Simulation summary

Calculations on a neutral Zn monovacancy (V_Zn) in Ge2RhYZn (I-4m2) (supercell of 25 atoms) with r²SCAN+D3(BJ)-ATM yield a N(E) within ~0.4 eV of E_F of 0.495 states/eV per atom.